Computed values

Compound; Theory; Misfit strain for the best simple symmetry-preserving match to MoS2(0001) [%]
2H-tungsten diselenide; r2SCAN+rVV10; 3.84